Calculated properties

TaC (space group No. 225), S$_{\mathrm{i}}$ migration, S_C at rest (C ejected), p(S$_2$) = 1 bar, infinite dilution, compound formation suppressed by r²SCAN + harmonic transition-state theory (remark: not checked against measurements; the small cell strains the interstitial, raising its energy; the small cell strains the saddle, raising its energy) → log₁₀[Φ/(atoms m⁻¹ s⁻¹)] at 100 °C -110.6, log₁₀[Φ/(atoms m⁻¹ s⁻¹)] at 400 °C -53.6, log₁₀[Φ/(atoms m⁻¹ s⁻¹)] at 800 °C -27.1
bare Si(100) p(2×2) surface with tilted dimers, O atom (in O4Ru; bonded to Ru, and to Si of the surface; O-Ru 2.04 Å, O-surface Si 1.60 Å; one of 2 alike) of reacted RuO4 (inserted into a surface Si-Si bond), coverage 0.85 × 10¹⁴ cm⁻² by r²SCAN ΔSCF on r²SCAN+rVV10 geometries (remark: not checked against measurements; other products may be lower) → O 1s BE shift (reference: O attached to Ru in RuO$_4$ vapor) -4.54 eV, O 1s binding-energy shift excluding final-state relaxation, relative to O bound to Ru in gaseous RuO$_4$ -2.52 eV, final-state effect on the O 1s core-electron binding energy shift from O bonded to Ru in gaseous RuO$_4$ -2.02 eV
OH-terminated amorphous Al$_2$O$_3$ (7.2 OH nm⁻²), O atom (bonded to C and Hf, and to Al of the surface) of intact adsorbed Hf(OEt)4, coverage 0.45 × 10¹⁴ cm⁻² by r²SCAN ΔSCF on r²SCAN+rVV10 geometries (remark: its lab check passed, but had no case like this; one small patch, and a learned potential made the glass; the surface is metastable, as it has a lower form; a bond of the surface opens) → O 1s core ionization energy (relative to the vacuum level of the surface with no adsorbate, calibrated using one experimental peak) 536.18 eV, binding energy offset of the oxygen 1s photoemission peak from the substrate's own peak 0.15 eV, initial-state contribution to the substrate-referenced oxygen 1s binding-energy shift 0.00 eV, O 1s final-state shift vs. the substrate line 0.15 eV
amorphous HfO2 with 6.7 F per nm², F atom (bonded to Xe, and to Hf of the surface) of intact adsorbed XeF2, coverage 0.84 per nm² by r²SCAN on r²SCAN+rVV10 geometries (remark: one small patch, and a learned potential made the glass; the surface is metastable, as it has a lower form; at best metastable, as a reacted form is lower; less sure, as electrons probably drifted into a level that the hole pulls down) → Bader charge of F with the core hole (hole charge included) 0.00 e, adsorbate's uptake of Bader electrons in response to core ionisation (overstates the charge transfer) 0.22
B4 ZnO, complex formed by Li replacing Zn and Li replacing Zn, energetically preferred configuration in each charge state by HSE06 hybrid DFT (remark: the pair may not be bound; not checked against measurements) → lowest of the three principal elastic dipole components, charge -2, Fermi level pinned to the VBM (positive = lattice dilation) -5.6 eV, intermediate principal component of the defect elastic dipole in charge state -2, Fermi energy at the valence-band maximum, positive for a defect that expands the host -5.4 eV, largest principal value of the elastic dipole tensor in charge state -2 with the Fermi level at the VBM (positive for lattice expansion) -4.6 eV
a-GaZnO (Ga:Zn = 1:1), O atom (bonded to 1 Ga and 2 Zn; to 1 Ga and 3 Zn without the defect; 2.85 Å from the defect) at an O vacancy holding one H (charge -1; as H on metal; the missing O was bonded to 1 Ga and 2 Zn; nearest metals Zn at 1.5 Å, Zn at 2.1 Å, Ga at 2.7 Å, Ga at 2.9 Å and Ga at 3.4 Å) by HSE06 on r²SCAN geometries (remark: such values missed their lab check; a learned potential made the glass; metals trap two of the electrons) → electric quadrupole coupling constant C_Q of the O-17 nucleus 4.95 MHz
polar orthorhombic (Pca21) ZrO2 with Y on 9.38% of the cation sites and V on 9.38% of the cation sites, stress-free, one quasi-random Zr26Y3V3O64 cell, uniform polarization reversal with the polar and spacer layers swapping roles by r2SCAN meta-GGA (remark: the same calculation in r2SCAN+rVV10 missed its lab check; the polar phase is strongly distorted; real films switch at far lower fields) → forward intrinsic coercive field (maximum-slope estimate from the switching path) 3.3 MV/cm, intrinsic switching field from the maximum slope of the energy path, backward 3.5 MV/cm
bulk solid phase of ZrF$_4$ (space group C2/c), etch reaction ZrF4(s) + 2 CH3CN(g) → ZrF4(CH3CN)2(g) by RPBE//r²SCAN+rVV10 (remark: only r2SCAN+rVV10 has a lab check's verdict) → ΔE$_{rxn}$ per atom removed (overall reaction) -0.25 eV
h-BN, complex formed by C replacing B and a N vacancy, 0 charge state, lattice parameters fixed at experimental values by r2SCAN meta-GGA (remark: the vacancy's electrons may be shared out unevenly) → Bader charge of one B atom 3.2 Å from the defect center 2.21 e, Bader charge of one N atom 3.2 Å from the defect center -2.23 e, avg. Bader charge (2 N sites, 3.3 Å from defect center) -2.22 e, Bader charge of one N atom 3.6 Å from the defect center -2.22 e, Bader charge of one B atom 3.8 Å from the defect center 2.22 e, avg. Bader charge (2 B sites, 3.9 Å from defect center) 2.20 e
second transition state (TS2) on the pathway in which OH⁻ attacks Si(OSiH$_3$)F$_2$-OSiH$_3$ (a cluster representing SiO$_2$) in water and breaks its Si–O bond, 6 further explicit waters, etchant at 1 mol/L, associative path; at this point: Si-O forms by ωB97M-V/SMD//B3LYP-D4 → Si-O WBO (bond to leaving group) 0.58, IAO charge on the central Si atom 1.91 e, IAO-derived partial atomic charge on the O being displaced -1.00 e, Wiberg bond order of the Si–O bond being formed 0.12
a-GaZnO (Ga:Zn = 1:5), O atom (bonded to 1 Ga and 3 Zn; 3.53 Å from the defect) at interstitial H (charge +1; as a hydroxyl; nearest metals Zn at 2.3 Å, Zn at 2.3 Å, Zn at 2.5 Å, Zn at 2.6 Å and Zn at 2.6 Å) by r2SCAN meta-GGA (remark: such values missed their lab check; a learned potential made the glass) → electric quadrupole coupling constant C_Q of the O-17 nucleus 3.43 MHz, asymmetry parameter η of the electric field gradient tensor 0.87
pre-reaction complex of the gas-phase oxidative addition RuCl2(CO)2 + N2H4 → Ru(NH2)2Cl2(CO)2, singlet by PW6B95-D3(BJ)//ωB97X-D3(BJ) (remark: not checked against measurements) → enthalpy relative to the separated reactants at 298 K -160.8 kJ/mol
Hf (space group No. 194), interstitial Rh atom by RPBE on r²SCAN geometries (remark: not checked against measurements) → dissolution energy of Rh, referenced to bulk Rh 1.10 eV
α-cristobalite SiO$_2$(101) with 4.9 NH$_2$ per 100 Å², etch step (*O)3SiF + HCl(g) → (*O)2SiClF + *OH (HCl breaking the Si-O back bond), simulation box with 1.63 nm² in-plane area by rev-vdW-DF2//r²SCAN+rVV10 (remark: r2SCAN+rVV10 missed its lab check on barriers; the surface is metastable, as it has a lower form) → ΔE$_{TS}$ vs. isolated reactants 0.99 eV, reverse barrier 0.32 eV
reaction Rh(EtCp)(CO)2* → Rh(CO)2* + (EtCp)* on Rh(111) precovered with 5.7 NH per nm², slab area 1.57 × 10⁻¹⁴ cm² per cell by harmonic transition-state theory on optB88-vdW//rev-vdW-DF2 (remark: the same calculation in rev-vdW-DF2 missed its lab check on clean surfaces' barriers; DFT didn't follow the whole path; may be too fast, as any rise to the separated fragments isn't counted) → log10(k$_f$/s⁻¹) at 200 °C -3.2, log10(k$_f$/s⁻¹) at 300 °C -0.4, log10(k$_f$/s⁻¹) at 400 °C 1.5, log10 of the reactive sticking coefficient at 300 °C, neglecting site blocking by the layer 0.0
Langmuir–Hinshelwood step MoO$_2$Br$_2$* + Zn* → MoO$_2$Br* + ZnBr* on the (110) surface of Mo precovered with 14.3 Zn per nm², slab area 1.12 × 10⁻¹⁴ cm² per cell by RPBE//rev-vdW-DF2 (remark: the clean surface's value is doubtful; the top lies below the separated reactants or products) → transition-state destabilization relative to the clean surface, both energies referenced to the gas (positive = less stable) 2.82 eV
tetragonal GeO$_2$, Rh replacing Ge, charge +1, spin 1, about D2h symmetry, nucleus: O with 2 Ge at 1.90 to 1.91 Å and 1 Rh at 1.92 Å, 1.92 Å from the atom with the most spin, mean of 2 alike by r²SCAN on HSE06 geometries (remark: in a test radical the isotropic part was over 25% off the all-electron value) → isotropic part of the ¹⁷O hyperfine tensor -6.18 MHz, anisotropic part b of the ¹⁷O hyperfine interaction (A∥ = a$_{iso}$ + 2b) -7.70 MHz
gaseous MoO(CH3N(CH3)NH)Cl2 by ωB97X-D3(BJ) → net dipole moment 7.24 D
4H-SiC (space group P63mc), W on C's site, 4H polytype, hexagonal (h) C site, charge +3, 1 unpaired electron, W relaxed off the site, like an interstitial beside a vacancy, no free-carrier scattering, averaged over directions by PBEsol (partly with r²SCAN force constants) + T-matrix and Boltzmann transport (remark: the same calculation in r2SCAN missed its lab check on dopants that give free carriers; the defect's scattering is probably a little low; leaves out scattering by the defect's spin or reorientation; from a small supercell, whose images affect the defect strongly) → defect concentration for a 10% reduction in lattice thermal conductivity at 300 K 6e+17 cm^-3, defect concentration for a 50% reduction in lattice thermal conductivity at 300 K 1.1e+19 cm^-3
a-GaZnO (Ga:Zn = 2:1), Ga atom (bonded to 4 O; 3.23 Å from the defect) at an O vacancy holding two H (charge 0; as two H on metals; the missing O was bonded to 2 Ga and 2 Zn; nearest metals Zn at 1.7 Å, Ga at 2.0 Å, Ga at 2.2 Å, Zn at 2.4 Å and Zn at 3.5 Å) by r2SCAN meta-GGA (remark: such values missed their lab check; a learned potential made the glass) → ⁷¹Ga quadrupole coupling constant (C_Q) 11.4 MHz, asymmetry parameter η of the electric field gradient tensor 0.17
bare anatase TiO2(101), ordered monolayer of the phosphonic acid C12H24F3O3P (R-PO(OH)2 → RPO3H* + H*, R = 12,12,12-trifluorododecyl, H* on a surface anion), 2.58 molecules per nm², 1 per cell by r²SCAN+rVV10 on rev-vdW-DF2 geometries (remark: this kind of calculation missed its lab check; such changes were mostly too negative) → ΔWF upon coating (vacuum-level offset, band bending not included) -1.11 eV
the reaction Ni(tmeda)Cl2* + Al(CH3)2* → Ni(tmeda)Cl* + Al(CH3)2Cl* on Al-terminated Ni2Al3(10-11), tmeda: tetramethylethylenediamine by optB88-vdW//rev-vdW-DF2 (remark: the same calculation in rev-vdW-DF2 missed its lab check; a lower path, on which other bonds change too, may exist; a much lower path may exist) → E$_{TS}$ − E$_{IS}$, with the reactants adsorbed separately as the initial state 1.35 eV
reactant complex of the gas-phase abstraction Ir(acac)3 + CH3 → Ir(CH3C(O)CHC(CH2)O)(acac)2 + CH4, doublet; acac: acetylacetonate by ωB97M-V//ωB97X-D3(BJ) (remark: not checked against measurements) → enthalpy relative to the separated reactants at 298 K -8.2 kJ/mol
gaseous Fe2(C9H20N3)2(hmds)2 (C9H20N3 has SMILES CCN(CC)C(=[N-])N(CC)CC), from the crystal with space group P-1, 2 formula units per primitive cell by r²SCAN on an unrelaxed geometry taken from a crystal (remark: the crystal's bond lengths may be wrong, to judge by measurements) → energy of the S = 4 state relative to the broken-symmetry S = 0 state 45 kJ/mol, energy of the S = 3 state relative to the broken-symmetry S = 0 state 94 kJ/mol, energy of the S = 2 state relative to the broken-symmetry S = 0 state 146 kJ/mol, energy of the S = 1 state relative to the broken-symmetry S = 0 state 241 kJ/mol, energy of the S = 5 state relative to the broken-symmetry S = 0 state 300 kJ/mol, energy of the S = 0 state relative to the broken-symmetry S = 0 state 455 kJ/mol